α-WB [I41/amd], (110) top surface, current along [1-10], single crystal with fully diffuse surfaces
functional: r2SCAN + a Boltzmann size-effect model
remark: not checked against measurements; its bulk resistivity comes from a calculation that missed its lab check
square-wire resistivity at 295 K (5 nm wide): 27.0 μΩ cm
square-wire resistivity at 295 K (10 nm wide): 20.1 μΩ cm
square-wire resistivity at 295 K (20 nm wide): 16.5 μΩ cm

MoCo2B4 [Immm, no. 71], averaged over orientations, single crystal with fully diffuse surfaces
functional: RPBE + a Boltzmann size-effect model
remark: not checked against measurements; its bulk resistivity comes from a calculation that missed its lab check
square-wire resistivity at 295 K (5 nm wide): 45.3 μΩ cm
square-wire resistivity at 295 K (10 nm wide): 28.9 μΩ cm
square-wire resistivity at 295 K (20 nm wide): 20.6 μΩ cm
square-wire resistivity at 295 K (50 nm wide): 15.6 μΩ cm

CaNiIn4 [Cmcm, no. 63], (100) top surface, current along [001], single crystal with fully diffuse surfaces
functional: r2SCAN + a Boltzmann size-effect model
remark: not checked against measurements; its bulk resistivity comes from a calculation that missed its lab check
square-wire resistivity at 295 K (5 nm wide): 48.0 μΩ cm
square-wire resistivity at 295 K (10 nm wide): 32.0 μΩ cm
square-wire resistivity at 295 K (20 nm wide): 23.4 μΩ cm